DFT results

1. Ga5P4As (I-4), Ge substituting for As, 1 in 4: DFT (PBE) substitution energy E_sub 1.43 eV
2. Li1 Mn2 Na1 S4 (Pmm2), As_{S} (site 1 of 4), 25% As: DFT (PBE) (remark: not the ground state) density of states within about 0.4 eV of the Fermi energy 0.286 states/eV per atom, degree of spin polarisation around E_F 32.81 %, total spin moment per cell 7.016 Bohr magnetons, maximum local spin moment 3.499 Bohr magnetons